Computed values

| Formula | Symmetry | System | Theory | Remark | Surface energy [J/m²] |
|---|---|---|---|---|---|
| trigonal ordered YPt2In0.5Al0.5 | #164 | (10-10)-oriented surface, slab thickness = 11.5 Å | WC | doubtful: it includes the strain energy of another functional's geometry | 1.9 |